When TiMnFeGe (space group F-43m) is calculated with r2SCAN, the nearest neighbours (Mn–Ge) is 2.61 Å, the nearest neighbours (Ti–Fe) is 2.61 Å and the nearest neighbours (Ti–Mn) is 2.61 Å. We ran r2SCAN on Mn3CuAl4 (space group Pmmm, No. 47) and found that its nearest neighbours (Cu–Al) is 2.61 Å and its nearest neighbours (Mn–Al) is 2.61 Å. When Tl2PuTa3O12 (space group R-3m) is calculated with r2SCAN, the nearest neighbours (Ta–O) is 1.96 Å, the nearest neighbours (Pu–O) is 1.99 Å and the nearest neighbours (Tl–O) is 3.01 Å. We ran r2SCAN on CsBeH3 (space group C2/m) and found that its nearest neighbours (Be–H) is 1.42 Å and its nearest neighbours (Cs–H) is 3.02 Å. We ran r2SCAN on La3Pt2Ge4 (space group C2/m, No. 12) and found that its nearest neighbours (Pt–Ge) is 2.48 Å and its nearest neighbours (La–Ge) is 3.14 Å. When CaYPtGa (space group Amm2, No. 38) is calculated with r2SCAN, the nearest neighbours (Pt–Ga) is 2.63 Å, the nearest neighbours (Y–Pt) is 2.96 Å and the nearest neighbours (Ca–Ga) is 3.03 Å. When Sr2U2O7 (space group Imma, No. 74) is calculated with r²SCAN+U, the nearest neighbours (U–O) is 2.09 Å and the nearest neighbours (Sr–O) is 2.42 Å. When Li4Hg3Bi (space group I4/mmm, No. 139) is calculated with r2SCAN, the nearest neighbours (Li–Hg) is 2.94 Å and the nearest neighbours (Li–Bi) is 2.95 Å.